Crystal	System	Functional	Remark	Lower limit of log10 of the uptake rate on Cu(111) over that on SiOCH (150 °C)	Lower limit of log10 of the uptake rate on Cu(111) over that on SiOCH (250 °C)	Lower limit of log10 of the uptake rate on Cu(111) over that on SiOCH (350 °C)	Upper limit of log10 of the uptake rate on Cu(111) over that on SiOCH (150 °C)	Upper limit of log10 of the uptake rate on Cu(111) over that on SiOCH (250 °C)	Upper limit of log10 of the uptake rate on Cu(111) over that on SiOCH (350 °C)
bare Cu(111) vs. methylated a-SiO2 as a SiOCH model (2.8 nm⁻² Si-CH3, 1.4 nm⁻² OH)	initial uptake of tricarbonyl(1,3-cyclohexadiene)ruthenium after the inhibitor (dimethylamino)trimethylsilane (100 Pa; a full layer wherever it stays), precursor gas at 10 Pa	transition-state theory on r²SCAN+rVV10 (no better than guessing on published processes)	this method missed its lab check on sticking probabilities; first steps on ideal surfaces, not a film's selectivity; one patch of a glass that a learned potential made; the limits are for a further step that takes 1 s or no time; the slab may have a lower form; this approach missed its lab check on selectivity; uptake on SiOCH may be too low	19.0	16.2	12.1	47.5	39.5	34.4